Calculations on the (11-20) surface of Sc3Zn2Ga (space group P-3m1) (7.0 Å film) with HSE06 (remark: doubtful: it includes the strain energy of another functional's geometry) yield a surface energy σ of 1.41 J m⁻².
Calculations on the (100) surface of Cu5Sn (space group Cmmm) (3.8 Å film) with PBEsol yield a surface energy σ of 1.37 J m⁻².
Calculations on the (001) surface plane of monoclinic Ag3TeS3 (space group P2_1/m) (slab thickness = 8.1 Å) with optB88-vdW yield a surface energy σ of 0.49 J m⁻².
With PBEsol, we obtain for the (001) surface plane of orthorhombic VNbSi (space group Pnma) (slab thickness = 3.9 Å) a surface energy σ of 2.97 J m⁻².